The (102) surface of LaVO4 (P21/c) (ending in 2 O (out of LaVO4) over LaVO2 (out of LaVO4) and LaVO4, from the bulk band edges) was studied in HSE06, where its ionization energy equals 8.45 eV.
A (101̄0) slab of Sr₃Se₂S (P3̄m1, #164) (outermost layer Se (out of SrSe), subsurface Sr (out of SrSe) and SrS, from the bulk band edges) was studied in r2SCAN+rVV10, where its electron affinity equals 4.05 eV.
Within r2SCAN with HSE06 band edges, In on Cd's site in Mg5CdO6 (C2/m) (remark: further charges may be stable) is found to have a unpaired electrons (charge +1) of 0.00 and a unpaired electrons (charge 0) of 1.
Within r2SCAN+rVV10 with HSE06 band edges, Vac_Sn in Sr₃SnAs₄ (Pnma, #62) (remark: further charges may be stable) is found to have a transition level above valence band (+2/0) of 0.05 eV, a transition level below conduction band (+2/0) of 1.10 eV, a transition level above valence band (0/-2) of 0.80 eV and a transition level below conduction band (0/-2) of 0.34 eV.